## tetragonal BiOBr [P4/nmm]
r²SCAN+D3(BJ) results
directionally averaged hole effective mass (harmonic mean): 0.987 m₀
median of the energy distribution of optical transitions: 5.902 eV

## ScZn3AlO6 [R3m]
SCAN results
directionally averaged hole effective mass (harmonic mean): 1.170 m₀

## ZnAsP [I212121]
r2SCAN meta-GGA results
directionally averaged hole effective mass (harmonic mean): 0.241 m₀

## SrPb3Ti4O12 [Amm2]
optB88-vdW results
directionally averaged hole effective mass (harmonic mean): 0.652 m₀

## W3Se3S2Te [Cm], under +6.75% shear between [100] and [010]
vdW-DF-cx results
directionally averaged hole effective mass (harmonic mean): 0.866 m₀

## C10H10Br2N2 [P-1], 2 GPa
r²SCAN+D3(BJ) results
remark: doubtful
directionally averaged hole effective mass (harmonic mean): 2.583 m₀

## LiLaSe2 [R-3m]
WC results
directionally averaged hole effective mass (harmonic mean): 0.772 m₀

## GdOH [R-3m], biaxial ε∥ = +1.5%, (0001) plane
r2SCAN meta-GGA results
directionally averaged hole effective mass (harmonic mean): 0.823 m₀
maximum atom-resolved spin moment: 6.753 μ_B
energy relative to the unstrained structure: 4.129 meV per atom
average in-plane stress (tensile positive): 3.566 GPa

## kesterite CZGS
TASK results
directionally averaged hole effective mass (harmonic mean): 0.740 m₀

## Mo2O2ICl7 [P1]
rev-vdW-DF2 results
remark: doubtful
directionally averaged hole effective mass (harmonic mean): 2.227 m₀

## BiTaO4 [Cmc21]
r2SCAN meta-GGA results
directionally averaged hole effective mass (harmonic mean): 1.375 m₀

## Mg3ZnSeS2Te [C2]
mBJ results
directionally averaged hole effective mass (harmonic mean): 0.735 m₀